Computed values

We ran r²SCAN on Mn replacing Zr (12-fold site) in Zr₅Te₄ (No. 87) (substitution level 1/15) and found that its density of states within about 0.4 eV of the Fermi energy is 0.610 states/eV per atom, its spin polarization ratio near the Fermi energy is -6.06 %, its total spin moment per cell is 2.893 μ_B and its maximum local spin moment is 3.993 μ_B.